HSE06 gives a (110)-oriented surface of orthorhombic NaCoF$_{3}$ [Cmcm, No. 63] (8.5 Å film) a mean distance to the nearest neighbour of 2.024 Å, a distance between the film's outermost nuclei of 7.815 Å and a shortest distance between two atoms of 1.901 Å.